| formula | symmetry | method | cell volume per atom [Å³/atom] |
|---|---|---|---|
| monoclinic Y3Co2Pb3 | C2/m, #12 | r2SCAN | 23.4 |